r2SCAN+rVV10 gives an O atom (in C4H10OSi; bonded to C and Si; accepting an H bond from O) of the adsorbed product of the step O-H* + O-Si(nPr)(OMe)2* → (O)2Si(nPr)(OMe)* + MeOH (earlier: Si(nPr)(OMe)3 binds at O-H and loses OMe as MeOH) on am-SiO2 with a surface OH concentration of 4.1 per nm² (adsorbate coverage of 0.69 per nm²) (remark: one small patch, and a learned potential made the glass; the surface is metastable, as it has a lower form; the product may have lower forms) a d_O-C of 1.44 angstrom, a d_O-Si of 1.63 angstrom, a H···acceptor distance of the hydrogen bond accepted from O of 2.00 angstrom and a perpendicular height above the outermost heavy atom of the adsorbate-free substrate of 0.7 angstrom.